Simulation summary

Task: estimate the DFT-HSE06 result for Pb2CuTeO6 [I4/m].
Answer: largest spin moment on one atom 0.769 μB

Task: estimate the PBE+U result for Ag₂CrFeO₄ [C2, #5].
Answer: largest spin moment on one atom 4.290 μB

Task: estimate the DFT (LDA) result for Ni₄TiPbO₈ [F-43m, #216] (remark: not the ground state).
Answer: largest spin moment on one atom 1.397 μB

Q: What does LDA+U give for MnCl₂ [P-3m1, #164] (in the TiCl₂ lattice)?
A: The largest spin moment on one atom is 4.528 μB.

Q: What does DFT-r2SCAN give for MnSiO₄ [P2₁3, #198]?
A: The largest spin moment on one atom is 2.980 μB.

Q: What does DFT-PBE give for Sr₂Cr₅C₄ [C2/m, #12]?
A: The largest spin moment on one atom is 2.310 μB.

Task: estimate the HSEsol result for La₂FeScO₆ [P4/mmm, #123] (in the La₂FeAlO₆ lattice).
Answer: largest spin moment on one atom 1.714 μB

Task: estimate the PBE0 result for CePO4 [P6222].
Answer: largest spin moment on one atom 0.977 μB